Simulation summary

We ran r2SCAN on triclinic TlLi₃K₂O₄ (P-1, no. 2) and found that its formation energy from the elements is -1.5 eV per atom.
We ran PBEsol on Nb6Cu4Ga3 (P212121) and found that its minimum directional plasma frequency is 1.10 eV, its maximum plasma frequency over all directions is 1.32 eV, its r.m.s. velocity on the Fermi surface is 1.04 10⁵ m/s, its resistivity–MFP product is 39.9 10⁻¹⁶ Ω m², its resistivity–mean free path product along the most favorable axis is 34.7 10⁻¹⁶ Ω m² and its resistivity times electron mean free path along the axis where the product is largest is 44.0 10⁻¹⁶ Ω m².
When ScVB4 (P6/mmm) is calculated with r2SCAN, the density is 4.39 g cm⁻³, the decomposition energy (negative if stable) is -32 meV atom⁻¹, the cohesive energy of the solid is 6.46 eV per atom and the total density of states (TDOS) at EF is 0.21 per eV per atom.
When triclinic iodine trichloride (P-1, no. 2) is calculated with a fit to the RPA's screening (on r²SCAN's bands), the reciprocal screening length is 1.20 Å⁻¹.
We ran r²SCAN+rVV10 on tetragonal Al₂GaAg₂ (I4/mmm, no. 139) and found that its total magnetic moment per atom is 0.0 μ_B/atom.
When orthorhombic ZnPbGeSe₄ (I222, no. 23) (carriers: electrons) is calculated with HSE06 with spin-orbit coupling where it matters, the electron effective mass m* is 0.24 m_e.
When monoclinic ZrMgAc₂O₆ (P2₁/c, no. 14) is calculated with r2SCAN, the calculated Eg^dir is 5.10 eV.
When rhombohedral AuGeP (R3m, no. 160) is calculated with optB86b-vdW, the calculated Eg^dir is 1.22 eV.